First-principles data

With PBEsol, we obtain for a (11-20) film of NbInS2 (about 8 Å thick, with Ta for the outermost Nb) (remark: doubtful) a density of states within about 0.2 eV of the Fermi level of 0.572 states/eV per atom.
With PBEsol, we obtain for the (100) surface of Rh2InP (Pmmn) (3.5 Å film) (remark: doubtful) a density of states within about 0.2 eV of the Fermi level of 0.397 states/eV per atom.
With LDA, we obtain for the (100) surface of Ni3Cu2Ga (Cmmm) (3.7 Å film) a density of states within about 0.2 eV of the Fermi level of 0.857 states/eV per atom.
With LDA, we obtain for the (100) surface of Mg5Sb (Cmmm) (11.1 Å film) a density of states within about 0.2 eV of the Fermi level of 0.416 states/eV per atom.
Calculations on the (101̄1) surface of rhombohedral ordered Ga₀.₄Al₀.₆ (R3̄m) (thickness t = 7.5 Å) with r²SCAN (remark: doubtful) yield a density of states within about 0.2 eV of the Fermi level of 0.306 states/eV per atom.
With HISS, we obtain for the (101) surface of Z phase (CrNbN) (thickness t = 5.5 Å) a density of states within about 0.2 eV of the Fermi level of 0.278 states/eV per atom.
Calculations on the (110) surface of VRuIrGa (F-43m) (8.5 Å film) with PBEsol yield a density of states within about 0.2 eV of the Fermi level of 0.683 states/eV per atom and a largest spin moment on one atom of 0.000 μB.
Calculations on the (110) surface of Nb4WMo5 (P4/mmm) (6.8 Å film) with PBEsol yield a density of states within about 0.2 eV of the Fermi level of 1.199 states/eV per atom.
With PBEsol, we obtain for the (100) surface of tetragonal AlAg₂ (P4/nmm) (thickness t = 10.0 Å) (remark: doubtful) a density of states within about 0.2 eV of the Fermi level of 0.355 states/eV per atom.
With PBEsol, we obtain for the (101) surface of tetragonal Fe₂MnF₈ (I4̄2m) (thickness t = 13.0 Å) (remark: not the ground state) a density of states within about 0.2 eV of the Fermi level of 0.602 states/eV per atom, a spin polarisation near the Fermi level of -63.75 % and a largest spin moment on one atom of 4.213 μB.
Calculations on L12 SnPt₃ with r²SCAN yield a density of states within about 0.2 eV of the Fermi level of 0.291 states/eV per atom and a mean Fermi velocity of 3.206 10⁵ m/s.
With HSE06, we obtain for the (110) surface of tetragonal NiIr₄Y₅ (P4/mmm) (thickness t = 7.1 Å) a density of states within about 0.2 eV of the Fermi level of 0.418 states/eV per atom.